WMoTe4 (Pm) by SevenNet-0 (machine-learned potential) (remark: doubtful: it includes the strain energy of another functional's geometry) => enthalpy of formation -0.24 eV/atom